Crystal, Space group, Case, Functional, Remark, Result
HfSb2, No. 140, "tantalum atom occupying a hafnium lattice site (Ta_Hf), 1 out of 8", HSE06, -, density of states within about 0.4 eV of the Fermi energy 0.287 states/eV per atom
G-phase MnAl12, -, -, HSEsol, -, density of states within about 0.4 eV of the Fermi energy 0.231 states/eV per atom
Zr6NbRh5, No. 12, "manganese atom occupying a zirconium lattice site (Mn_Zr) (next to 2 Nb and 6 Rh), 1 out of 12", PBEsol, -, density of states within about 0.4 eV of the Fermi energy 0.758 states/eV per atom; spin polarization near EF 4.85 %; net spin magnetisation per cell 3.95 μB; largest atomic spin magnetic moment 3.571 μB
Sc3GaCN, P-3m1, -, r2SCAN+SOC, -, density of states within about 0.4 eV of the Fermi energy 0.543 states/eV per atom
Pd2CuSn, Pmmm, -, PBEsol, -, density of states within about 0.4 eV of the Fermi energy 0.455 states/eV per atom
TaNb2WS8, No. 25, "bromine atom occupying a sulfur lattice site (Br_S) (next to 1 Nb and 2 Ta), 1 out of 16", r2SCAN+rVV10, -, density of states within about 0.4 eV of the Fermi energy 0.400 states/eV per atom
In6N3PAs2, No. 156, "magnesium atom occupying an indium lattice site (Mg_In) (site 1 of 6), 1 out of 18", LDA, -, density of states within about 0.4 eV of the Fermi energy 0.161 states/eV per atom
AlB2N2P, P3m1, -, rVV10, "doubtful: the k-mesh, or the interpolation on it, may be too coarse", density of states within about 0.4 eV of the Fermi energy 0.067 states/eV per atom
Ca2Zn3In, No. 8, "mercury atom occupying an indium lattice site (Hg_In), 1 out of 4", HSE06, -, density of states within about 0.4 eV of the Fermi energy 0.406 states/eV per atom
Ta3AlB8, No. 191, "neutral oxygen in an interstitial position (O_i), calculated in a cell of 48 atoms", HSE06, -, density of states within about 0.4 eV of the Fermi energy 0.198 states/eV per atom
LaPd4Ag2, No. 139, "neutral silver-on-palladium antisite (Ag_Pd), calculated in a cell of 28 atoms", PBEsol, -, density of states within about 0.4 eV of the Fermi energy 0.390 states/eV per atom
Ta4MoSSe9, No. 160, "neutral sulfur-on-selenium antisite (S_Se) (site 1 of 9), calculated in a cell of 45 atoms", TASK, -, density of states within about 0.4 eV of the Fermi energy 0.489 states/eV per atom
TiRu3O8, P2/m, "neutral Ti-on-Ru antisite (site 2 of 2), 48-atom cell", HSE03, -, density of states within about 0.4 eV of the Fermi energy 0.301 states/eV per atom
KSrNb2O6, No. 65, "nitrogen atom occupying an oxygen lattice site (N_O) (site 1 of 2), 1 out of 18", AM05, -, density of states within about 0.4 eV of the Fermi energy 0.155 states/eV per atom
TiSn3S4Te4, No. 5, "bismuth atom occupying a tin lattice site (Bi_Sn) (next to 2 S and 4 Te), 1 out of 6", PBEsol, -, density of states within about 0.4 eV of the Fermi energy 0.392 states/eV per atom
Rh6Zn5B, Immm, -, vdW-DF2, -, density of states within about 0.4 eV of the Fermi energy 0.657 states/eV per atom
cubic Laves phase NbCr2, -, -, BEEF-vdW, -, density of states within about 0.4 eV of the Fermi energy 1.172 states/eV per atom
TaMo3Si2Ge6, No. 6, -, HISS, -, density of states within about 0.4 eV of the Fermi energy 0.156 states/eV per atom
Ag2AlTe3, No. 9, "antimony atom occupying a tellurium lattice site (Sb_Te) (site 3 of 3), 1 out of 18", MGGAC, "doubtful: the cells may differ in a second way, such as a distortion that only some of them made, so their differences needn't come from the stated change", density of states within about 0.4 eV of the Fermi energy 0.278 states/eV per atom
Ti6WIr5, No. 65, "neutral iridium monovacancy (V_Ir) (site 3 of 3), calculated in a cell of 36 atoms", r2SCAN+SOC, -, density of states within about 0.4 eV of the Fermi energy 0.690 states/eV per atom
Ta3B4, No. 71, -, MGGAC, -, density of states within about 0.4 eV of the Fermi energy 0.261 states/eV per atom
La2Pt3As, No. 69, "bismuth atom occupying an arsenic lattice site (Bi_As), 1 out of 6", r2SCAN+D3(BJ)-ATM, -, density of states within about 0.4 eV of the Fermi energy 0.439 states/eV per atom
Cu2CdSnSTe3, Cm, "As substituting for Te (site 2 of 2), 1 in 12", PBEsol, -, density of states within about 0.4 eV of the Fermi energy 0.280 states/eV per atom
Ti2Pt2NiCuZn2, No. 115, "neutral nickel monovacancy (V_Ni), calculated in a cell of 32 atoms", r2SCAN, -, density of states within about 0.4 eV of the Fermi energy 0.668 states/eV per atom
Zr5ZnSn3, P63/mcm, "Au substituting for Zn, 1 in 4", BEEF-vdW, -, density of states within about 0.4 eV of the Fermi energy 0.751 states/eV per atom
Ni3Au2CuSn2, No. 6, "neutral copper-on-nickel antisite (Cu_Ni) (site 3 of 3), calculated in a cell of 32 atoms", HSE06, -, density of states within about 0.4 eV of the Fermi energy 0.353 states/eV per atom
AuAl, No. 62, "thallium atom occupying an aluminum lattice site (Tl_Al), 6.25% Tl doping", HSE06, -, density of states within about 0.4 eV of the Fermi energy 0.209 states/eV per atom
ScPdSi, No. 157, "yttrium atom occupying a scandium lattice site (Y_Sc), 1 out of 9", r2SCAN, -, density of states within about 0.4 eV of the Fermi energy 0.492 states/eV per atom
Hf5ZrC3N3, No. 38, "neutral carbon-on-nitrogen antisite (C_N) (next to 5 Hf and 1 Zr), calculated in a cell of 24 atoms", optB88-vdW, -, density of states within about 0.4 eV of the Fermi energy 0.203 states/eV per atom
Ru11Rh3, No. 156, "copper atom occupying a rhodium lattice site (Cu_Rh) (site 2 of 3), 16.7% Cu doping", PBEsol, doubtful: the differences between the cells may be largely numerical noise or rounding, density of states within about 0.4 eV of the Fermi energy 0.916 states/eV per atom
Sc6PTe3Se2, No. 12, "yttrium atom occupying a scandium lattice site (Y_Sc) (site 2 of 2), 1 out of 18", r2SCAN, -, density of states within about 0.4 eV of the Fermi energy 0.452 states/eV per atom
Cr4SbSe8, R-3m, -, v2-sregTM, -, density of states within about 0.4 eV of the Fermi energy 0.401 states/eV per atom; spin polarization near EF 78.58 %; largest atomic spin magnetic moment 3.132 μB